First-principles data

When HgCd$_4$O$_5$ [No. 12] is calculated with r²SCAN, the average Hg Bader charge is 0.96 e, the average Cd Bader charge is 1.26 e and the average O Bader charge is -1.20 e.
When Cu$_2$O$_3$ [No. 167] is calculated with r²SCAN, the bulk modulus is 209 GPa.
We ran r²SCAN on monoclinic UY₂Li₃Se₆ [#12] and found that its saturation magnetization is 0.12 T.
When ScPdIn$_2$ [No. 63] is calculated with r²SCAN, the ΔH$_f$ is -0.6 eV atom⁻¹.
We ran r2SCAN+U on Li$_3$Mn$_5$Cr$_3$O$_{16}$ [No. 8] and found that its net spin moment is 0.7 μB/atom.
We ran r2SCAN+rVV10 on triclinic CeSe₂Br₂ [#2] and found that its average Ce Bader charge is 1.90 e, its average Se Bader charge is -0.35 e and its average Br Bader charge is -0.60 e.
We ran r2SCAN+rVV10 on C$_6$H$_9$F$_6$NdO$_9$ [No. 2] (remark: 4f levels left out) and found that its calculated bandgap is 5.1 eV.
We ran r2SCAN+rVV10 on BaAl$_3$Br$_{12}$ [No. 161] and found that its V/N is 40 Å³/atom.
We ran r²SCAN on Sc$_5$NbRu$_6$ [No. 71] and found that its CIELAB lightness L* is 75, its CIELAB a* (+ red, − green) is 0.00, its b* is 1 and its chroma C* is 1.
We ran r²SCAN on morinite (NaCa$_2$Al$_2$(PO$_4$)$_2$(OH)F$_4$·2H$_2$O) and found that its hole effective mass along the a axis is 2.2 mₑ.
We ran r2SCAN+rVV10 on CdFeCl$_{14}$ [No. 1] and found that its smallest chlorine–chlorine separation d$_{min}$ is 2.01 Å, its Fe–Cl nearest-neighbor distance is 2.16 Å and its Cd–Cl nearest-neighbor distance is 2.42 Å.
When ScFe6Al6 [Immm] is calculated with r²SCAN, the ΔH$_f$ is -0.3 eV atom⁻¹.
We ran r2SCAN+rVV10 on RbPbRhCl$_6$ [No. 149] and found that its electron mass m* in the basal (ab) plane is 5.4 mₑ and its electron effective mass along the c axis is 3.3 mₑ.
When U3Pt4Ga2 [C2/m] is calculated with r²SCAN, the number of electrons in occupied 4s states per Ga atom is 1.1, the DOS-weighted average of E − E$_F$ over occupied Ga 4s states is -6.84 eV, the number of electrons in occupied 4p states per Ga atom is 2.0 and the DOS-weighted average of E − E$_F$ over occupied Ga 4p states is -3.12 eV.
We ran r²SCAN on K$_4$AgCd$_3$F$_{12}$ [No. 229] and found that its convex hull distance ΔE$_{hull}$ is 42 meV per atom, its atomisation energy per atom is 3.50 eV atom⁻¹ and its mass per unit volume is 4.10 g/cc.
When Sr$_3$Pt$_7$Ga$_2$ [No. 166] is calculated with r²SCAN, the CIELAB lightness L* is 82, the CIELAB a* (+ red, − green) is -2, the b* is 3 and the chroma C* is 3.